Simulation summary

Crystal & System & Theory & Remark & Arrhenius activation energy of the reaction from the adsorbed state at 250 °C [eV] & log k (base 10, k in s⁻¹) for the surface reaction from the adsorbed state at 250 °C \\
\hline
model SiOCH: methylated a-SiO2, 2.8 Si-CH3 nm⁻², 1.4 OH nm⁻² & reaction O-H* + Ru(acac)3 → O-Ru(acac)2* + Hacac (Ru(acac)3 = tris(acetylacetonato)ruthenium) at a full inhibitor layer of bis(dimethylamino)dimethylsilane (bound by SiMe2(NMe2)2 + H* → SiC4H12N* + C2H7N; 0.7 per nm²), in-plane cell area 1.45 nm², pressure of the gas 10 Pa & transition-state theory on optB88-vdW//r2SCAN+rVV10 & not checked against measurements; crowded by its periodic images; one patch of a glass that a learned potential made; the slab may have a lower form; with estimated vibrations & 2.49 & -13.4 \\